Calculated properties

compound & space group & theory & density of states within about 0.4 eV of the Fermi level [states/eV per atom] \\
\hline
Cu2SnSeTe2 & #36 & SCAN & 0.264 \\